DFT results

| compound | space group | case | method | result |
|---|---|---|---|---|
| tetragonal W3Si2 | P4/mbm | (001)-plane biaxial strain: -2% | HISS+SOC | calculated band-gap energy 0.00 eV |
| SrTiH4 | R-3m | at 8 GPa | vdW-DF3-opt2 | average volume per atom 9.6 Å3/atom |